1. orthorhombic PdIr2S4 (space group Pnma, No. 62): r²SCAN shifted to the HSE06 gap zero-frequency electronic refractive index 3.75, high-frequency dielectric constant 14.1, n(589 nm) 4.43, long-wavelength birefringence 0.417, optical birefringence at 589 nm 0.319, photon energy at which the direct absorption coefficient reaches 1 μm⁻¹ 1.47 eV
2. hexagonal RbPaTe3 (space group P63/mmc, No. 194): r²SCAN shifted to the HSE06 gap with spin–orbit coupling zero-frequency electronic refractive index 3.16, high-frequency dielectric constant 9.98, n(589 nm) 2.66, long-wavelength birefringence 0.408, optical birefringence at 589 nm 0.098, photon energy at which the direct absorption coefficient reaches 1 μm⁻¹ 0.55 eV
3. trigonal NaSrBiCl6 (space group P-31c, No. 163): r²SCAN shifted to the HSE06 gap with spin–orbit coupling zero-frequency electronic refractive index 1.86, high-frequency dielectric constant 3.46, n(589 nm) 1.93, long-wavelength birefringence 0.039, optical birefringence at 589 nm 0.042, Abbe number (νd) 17
4. monoclinic BaAs2O6 (space group C2/c, No. 15): r²SCAN shifted to the HSE06 gap zero-frequency electronic refractive index 1.78, high-frequency dielectric constant 3.16, n(589 nm) 1.80, long-wavelength birefringence 0.063, optical birefringence at 589 nm 0.065, Abbe number (νd) 52
5. tetragonal Li2GdYF8 (space group I-4, No. 82): r²SCAN shifted to the HSE06 gap zero-frequency electronic refractive index 1.46, high-frequency dielectric constant 2.13, n(589 nm) 1.46, long-wavelength birefringence 0.012, optical birefringence at 589 nm 0.013, Abbe number (νd) 130
6. monoclinic K3Sc2TiTe6 (space group C2/m, No. 12): r²SCAN+rVV10 shifted to the HSE06 gap zero-frequency electronic refractive index 2.65, high-frequency dielectric constant 7.01, n(589 nm) 3.14, long-wavelength birefringence 0.317, optical birefringence at 589 nm 0.723, photon energy at which the direct absorption coefficient reaches 1 μm⁻¹ 1.66 eV
7. monoclinic Ca2MgRhO6 (space group P21/c, No. 14): r²SCAN shifted to the HSE06 gap zero-frequency electronic refractive index 2.90, high-frequency dielectric constant 8.40, n(589 nm) 4.22, long-wavelength birefringence 0.110, optical birefringence at 589 nm 0.322, photon energy at which the direct absorption coefficient reaches 1 μm⁻¹ 1.57 eV
8. monoclinic CaRuO4F (space group C2/m, No. 12): r²SCAN shifted to the HSE06 gap zero-frequency electronic refractive index 1.95, high-frequency dielectric constant 3.82, n(589 nm) 2.07, long-wavelength birefringence 0.129, optical birefringence at 589 nm 0.248, photon energy at which the direct absorption coefficient reaches 1 μm⁻¹ 1.65 eV
9. monoclinic Ba3Ti2MoO9 (space group C2/m, No. 12): r²SCAN+U shifted to the HSE06 gap zero-frequency electronic refractive index 2.48, high-frequency dielectric constant 6.15, n(589 nm) 3.22, long-wavelength birefringence 0.029, optical birefringence at 589 nm 0.272, photon energy at which the direct absorption coefficient reaches 1 μm⁻¹ 2.14 eV
10. trigonal Li2PoBr6 (space group P-31m, No. 162): r²SCAN shifted to the HSE06 gap with spin–orbit coupling zero-frequency electronic refractive index 2.34, high-frequency dielectric constant 5.49, n(589 nm) 2.78, long-wavelength birefringence 0.084, optical birefringence at 589 nm 0.126, photon energy at which the direct absorption coefficient reaches 1 μm⁻¹ 2.21 eV
11. monoclinic KLa(CO3)2 (space group C2/c, No. 15): r²SCAN shifted to the HSE06 gap zero-frequency electronic refractive index 1.64, high-frequency dielectric constant 2.68, n(589 nm) 1.65, long-wavelength birefringence 0.126, optical birefringence at 589 nm 0.133, Abbe number (νd) 55
12. hexagonal TlNiCl3 (space group P63/mmc, No. 194): r²SCAN+U shifted to the HSE06 gap zero-frequency electronic refractive index 1.97, high-frequency dielectric constant 3.88, n(589 nm) 2.02, long-wavelength birefringence 0.005, optical birefringence at 589 nm 0.007, Abbe number (νd) 27
13. cubic TaIrGe (space group F-43m, No. 216): r²SCAN shifted to the HSE06 gap zero-frequency electronic refractive index 3.88, high-frequency dielectric constant 15.1, n(589 nm) 4.49, photon energy at which the direct absorption coefficient reaches 1 μm⁻¹ 2.48 eV, calculated E_onset − Eg 0.86 eV, photon energy at which the direct absorption coefficient reaches 10 μm⁻¹ 2.76 eV
14. hexagonal Rb2SnSi3O9 (space group P63/m, No. 176): r²SCAN shifted to the HSE06 gap zero-frequency electronic refractive index 1.61, high-frequency dielectric constant 2.60, n(589 nm) 1.62, long-wavelength birefringence 0.008, optical birefringence at 589 nm 0.008, Abbe number (νd) 74
15. monoclinic Na2BCl5 (space group Cm, No. 8): r²SCAN+rVV10 shifted to the HSE06 gap zero-frequency electronic refractive index 1.58, high-frequency dielectric constant 2.51, n(589 nm) 1.60, long-wavelength birefringence 0.090, optical birefringence at 589 nm 0.097, Abbe number (νd) 43
16. monoclinic RbLiTlCl3 (space group P21/m, No. 11): r²SCAN+rVV10 shifted to the HSE06 gap zero-frequency electronic refractive index 1.70, high-frequency dielectric constant 2.90, n(589 nm) 1.74, long-wavelength birefringence 0.033, optical birefringence at 589 nm 0.037, Abbe number (νd) 29
17. triclinic Li3B7O12 (space group P-1, No. 2): r²SCAN shifted to the HSE06 gap zero-frequency electronic refractive index 1.55, high-frequency dielectric constant 2.42, n(589 nm) 1.56, long-wavelength birefringence 0.049, optical birefringence at 589 nm 0.050, Abbe number (νd) 89
18. monoclinic ordered K0.5Li1.5O (space group P21/c, No. 14): r²SCAN shifted to the HSE06 gap zero-frequency electronic refractive index 1.65, high-frequency dielectric constant 2.71, n(589 nm) 1.67, long-wavelength birefringence 0.071, optical birefringence at 589 nm 0.080, Abbe number (νd) 36
19. rhombohedral MnSc3Se6 (space group R-3, No. 148): r²SCAN shifted to the HSE06 gap zero-frequency electronic refractive index 3.61, high-frequency dielectric constant 13.0, n(589 nm) 3.05, long-wavelength birefringence 0.076, optical birefringence at 589 nm 0.244, photon energy at which the direct absorption coefficient reaches 1 μm⁻¹ 0.54 eV
20. Tl2In2SnCl6 (space group C2/m): r²SCAN+rVV10 shifted to the HSE06 gap zero-frequency electronic refractive index 2.14, high-frequency dielectric constant 4.59, n(589 nm) 2.28, long-wavelength birefringence 0.085, optical birefringence at 589 nm 0.133, photon energy at which the direct absorption coefficient reaches 1 μm⁻¹ 3.08 eV
21. monoclinic Cs5RbZnCoO5 (space group Cm, No. 8): r²SCAN+U+rVV10 shifted to the HSE06 gap zero-frequency electronic refractive index 1.87, high-frequency dielectric constant 3.48, n(589 nm) 1.94, long-wavelength birefringence 0.050, optical birefringence at 589 nm 0.071, photon energy at which the direct absorption coefficient reaches 1 μm⁻¹ 2.84 eV
22. trigonal Rb3Mg2SnF9 (space group P-3m1, No. 164): r²SCAN shifted to the HSE06 gap zero-frequency electronic refractive index 1.56, high-frequency dielectric constant 2.44, n(589 nm) 1.58, long-wavelength birefringence 0.005, optical birefringence at 589 nm 0.009, Abbe number (νd) 39
23. orthorhombic Ca4Ta2O9 (space group Pbcn, No. 60): r²SCAN shifted to the HSE06 gap zero-frequency electronic refractive index 1.89, high-frequency dielectric constant 3.57, n(589 nm) 1.92, long-wavelength birefringence 0.066, optical birefringence at 589 nm 0.070, Abbe number (νd) 43
24. tetragonal Li4IrO5 (space group I4/m, No. 87): r²SCAN shifted to the HSE06 gap zero-frequency electronic refractive index 2.76, high-frequency dielectric constant 7.63, n(589 nm) 3.89, long-wavelength birefringence 0.151, optical birefringence at 589 nm 0.188, photon energy at which the direct absorption coefficient reaches 1 μm⁻¹ 1.89 eV